Formula & Symmetry & Theory & net magnetic moment μ [μ_B/atom] \\
\hline
ScCo4Sn6 & I-42m & DFT (r2SCAN) & 0.13 \\
scheelite-type europium(III) vanadate & - & DFT (r2SCAN) & 1.00 \\
TaFe3B2 & P6/mmm & DFT (r2SCAN) & 0.00 \\
EuHfO$_{3}$Cl & C2/m, No. 12 & DFT (r2SCAN) & 1.00 \\